DFT results

Task: estimate the r2SCAN+rVV10 result for the band of the bend of CH bonded to two C and Mg (mixed with the C-C stretch of CH bonded to two C and Mg; the highest in wavenumber of 4 such; 2 modes per cell) at the reacting site after the step O-SiMe3* + MgCp2 → O-Mg(C5H5)* + Si(C5H5)Me3 (earlier: SiMe3(NMe2) binds at O-H and loses NMe2 as HNMe2) on (101) surface of α-cristobalite SiO2 with 4.9 Q³ silanols/nm² (in-plane cell area of 1.6 nm²) (remark: such values missed their lab check in r2SCAN+rVV10; the product may have lower forms).
Answer: ν̃_harm of the band's lowest-wavenumber component 1069 cm^-1 and harmonic vibrational frequency of the band's highest mode 1075 cm^-1

Task: estimate the r2SCAN+rVV10 result for the band of the rock of CH3 bonded to O (mixed with the O-C stretch of CH3 bonded to O; 7 modes per cell) at the reacting site after the step Si-H* + Hf(OMe)4 → Si-Hf(OMe)3* + MeOH on Si(100)-(2×1), with one H on each dimer atom (1.2 nm² cell) (remark: the product may have lower forms).
Answer: ν̃_harm of the band's lowest-wavenumber component 1172 cm^-1 and harmonic vibrational frequency of the band's highest mode 1181 cm^-1

Task: estimate the r2SCAN+rVV10 result for the band of the Ge-H stretch of GeH bonded to three Ge (2 modes per cell) beside the reacting site before the step BH3(g) → BH2* + H* (at two bonded surface atoms (bare Ge and bare Ge)) on Ge(110) with adsorbed H covering the rest of the surface (in-plane cell area of 1.4 nm²).
Answer: ν̃_harm of the band's lowest-wavenumber component 2019 cm^-1 and harmonic vibrational frequency of the band's highest mode 2043 cm^-1

Task: estimate the r2SCAN+rVV10 result for the band of the bend of CH bonded to two C and Ru (mixed with the C-C stretch of CH bonded to two C and Ru; the 2nd highest in wavenumber of 4 such; 2 modes per cell) at the reacting site after the step O-H* + Ru(EtCp)(dmpd) → O-Ru(EtCp)* + Hdmpd (dmpd = 2,4-dimethylpentadienyl) on hydroxylated monoclinic HfO2(-111) with terminal and bridging OH densities of 2.3 and 2.3 nm⁻² respectively (in-plane cell area of 1.3 nm²) (remark: such values missed their lab check in r2SCAN+rVV10; the product may have lower forms).
Answer: ν̃_harm of the band's lowest-wavenumber component 1215 cm^-1 and harmonic vibrational frequency of the band's highest mode 1232 cm^-1